Computed values

Formula  Symmetry  Method  Remark  Result
Ni5Ge2  P63cm  DFT-r2SCAN  -  formation energy -0.24 eV/atom
CaAuInAl  C2/m  DFT-r2SCAN  -  mean Bader basin volume (Ca) 14.1 Å³; mean Bader basin volume (Au) 32.1 Å³; mean Bader basin volume (In) 25.8 Å³; mean Bader basin volume (Al) 14.9 Å³
zinc manganese aluminum selenide (ZnMnAl4Se8)  P-4  r²SCAN+rVV10  -  magnetic moment 0.00 μB/atom
intermetallic La4AuGa3  Pmm2  DFT-r2SCAN  -  mean Bader charge (La) 1.30 e; mean Bader charge (Au) -1.63 e; mean Bader charge (Ga) -1.19 e
LiAgSrCl4  Imma  r²SCAN+rVV10 shifted to the HSE06 gap  -  refractive index at 589 nm (along a) 1.73; refractive index at 589 nm (along b) 1.79; refractive index at 589 nm (along c) 1.75
intermetallic Ca3Ga  P4_2/n  DFT-r2SCAN  -  states at the Fermi level per eV per atom of its element (Ca 3d) 0.41; states at the Fermi level per eV per atom of its element (Ga 4s) 0.010; states at the Fermi level per eV per atom of its element (Ga 4p) 0.59
LaTbS3  Pnma  r²SCAN shifted to the HSE06 gap  4f levels left out  calculated onset above band gap 0.80 eV; onset of direct absorption at 10 per μm 3.12 eV; direct absorption at 589 nm 0.79 per μm; efficiency of an ideal solar cell 0.5 μm thick by direct absorption 12.2 %
intermetallic Mg6Pd2Zn  P-3m1  DFT-r2SCAN  -  formation energy -0.35 eV/atom